Computed values

- TiRh4Zn2Ga [No. 123], neutral V_Zn center (site 2 of 2), 32-atom supercell, elemental reference states: GGA-PBEsol defect formation enthalpy ΔHf 2.76 eV
- Sn4S5Te3 [No. 156], neutral V_S center (site 3 of 5), 36-atom supercell, elemental reference states: LDA (remark: doubtful: it includes the strain energy of another functional's geometry) defect formation enthalpy ΔHf 2.04 eV
- Ru2CoPtAl4 [Cmmm], neutral Co vacancy, 32-atom cell, from the pure elements: HSE06 (remark: doubtful: it includes the strain energy of another functional's geometry) defect formation enthalpy ΔHf 1.54 eV
- InGa6As7 [R3m], neutral As vacancy (site 6 of 7), 42-atom cell, from the pure elements: r²SCAN (remark: doubtful) defect formation enthalpy ΔHf 3.53 eV
- YbRu2P2 [No. 139], neutral Ru_P center, 25-atom supercell, elemental reference states: SevenNet-l3i5 (machine-learned potential) defect formation enthalpy ΔHf 2.84 eV
- TiTaCu [No. 129], neutral C_i center, 24-atom supercell, elemental reference states: GGA-PBEsol defect formation enthalpy ΔHf -0.80 eV
- WMo2AlN4 [No. 156], neutral V_N center (next to 1 Mo and 3 W), 32-atom supercell, elemental reference states: GGA-PBEsol defect formation enthalpy ΔHf 1.24 eV
- Sc3Pd12Sb [No. 123], neutral V_Pd center (site 1 of 5), 32-atom supercell, elemental reference states: r²SCAN+SOC (remark: doubtful: it includes the strain energy of another functional's geometry) defect formation enthalpy ΔHf 1.89 eV
- MoRhPt [I4mm], neutral Rh-on-Pt antisite, 27-atom cell, from the pure elements: HSE06 (remark: doubtful: it includes the strain energy of another functional's geometry) defect formation enthalpy ΔHf 0.20 eV
- In7As5Sb2 [I-4m2], neutral As-on-Sb antisite, 28-atom cell, from the pure elements: PET-MAD-S 1.6 (machine-learned potential) defect formation enthalpy ΔHf -0.32 eV
- Ag7Cu2 [No. 12], neutral Cu_Ag center (site 2 of 4), 27-atom simulation cell, Cu-rich chemical potentials: GGA-PBEsol defect formation enthalpy ΔHf 0.29 eV
- Zr6PtPd [No. 200], neutral Zr_Pt center, 32-atom supercell, elemental reference states: GGA-PBEsol defect formation enthalpy ΔHf 2.93 eV
- Ga6AlP3As4 [No. 44], neutral Al_P center (site 3 of 3), 28-atom supercell, elemental reference states: MACE-MPA-0 (machine-learned potential) defect formation enthalpy ΔHf 1.81 eV
- MgPd2Ag [No. 123], neutral V_Ag center, 32-atom supercell, elemental reference states: rev-vdW-DF2 (remark: doubtful: it includes the strain energy of another functional's geometry) defect formation enthalpy ΔHf 1.56 eV
- Cd3Hg2Se2Te3 [No. 8], neutral V_Se center (next to 1 Cd and 3 Hg), 30-atom supercell, elemental reference states: MACE-MPA-0 (machine-learned potential) defect formation enthalpy ΔHf 1.28 eV
- Ca2Pt4GaSi3 [P-4m2], neutral Si vacancy (4-fold site), 40-atom cell, from the pure elements: GGA-PBEsol defect formation enthalpy ΔHf 1.71 eV
- SrMgRh4 [No. 216], neutral V_Sr center, 24-atom supercell, elemental reference states: r²SCAN+D3(BJ)-ATM defect formation enthalpy ΔHf 2.76 eV
- In3Ga4AlSb8 [No. 6], neutral Ga_In center (site 2 of 3), 32-atom supercell, elemental reference states: PET-OMat-S (machine-learned potential) defect formation enthalpy ΔHf -0.08 eV
- Al5P4As [No. 8], neutral F_i center, 50-atom supercell, elemental reference states: HSE06 (remark: doubtful: it includes the strain energy of another functional's geometry) defect formation enthalpy ΔHf -1.66 eV
- Ti7Bi [No. 139], neutral V_Ti center (next to 4 Bi and 8 Ti), 32-atom simulation cell, Bi-rich chemical potentials: r²SCAN defect formation enthalpy ΔHf 0.34 eV
- CaSb [No. 189], neutral Ca_i center, 36-atom simulation cell, Sb-rich chemical potentials: SevenNet-0 (machine-learned potential) (remark: doubtful: the cell's symmetry or starting geometry may have kept it from a lower structure) defect formation enthalpy ΔHf 1.22 eV
- In2GaN3 [No. 9], neutral Li_i center, 36-atom supercell, elemental reference states: GGA-PBEsol defect formation enthalpy ΔHf 0.57 eV
- ZrCuSiP [No. 129], neutral P_Si center, 32-atom supercell, elemental reference states: GGA-PBEsol defect formation enthalpy ΔHf -0.29 eV
- Pt5AgZn6 [Cmmm], neutral Pt vacancy (site 2 of 3), 36-atom cell, from the pure elements: PET-MAD-S 1.6 (machine-learned potential) defect formation enthalpy ΔHf 1.47 eV